DFT results

According to DD-PBE0 on HSE06 geometries, the sulfur–carbon complex (SN–CB) in BN in F-43m (charge +1, spin 1/2, about C3v symmetry, nucleus: B with 4 N at 1.54 to 1.56 Å, 2.28 Å from the atom with the most spin, mean of 3 alike) has an isotropic ¹¹B hyperfine coupling a of 9.43 MHz, an axial ¹¹B hyperfine coupling b (A∥ = a + 2b) of 1.01 MHz, a quadrupole coupling eQVzz/h of ¹¹B of 0.38 MHz and a net spin on the atom (in its Voronoi cell) of 0.015 electrons.